Calculations on Cu₂MnHfS₄ (space group I4̄2m, #121) with GGA-PBEsol (remark: not the ground state) yield an atomic volume of 19.4 Å3/atom.